Simulation summary

formula; space group; method; largest long-lived d-shell local moment in the paramagnetic state [Bohr magnetons]; max. d-shell μ_inst [Bohr magnetons]; quasiparticle mass renormalisation
MoAl2; P6422; PBEsol+DMFT; 0.207; 1.782; 1.129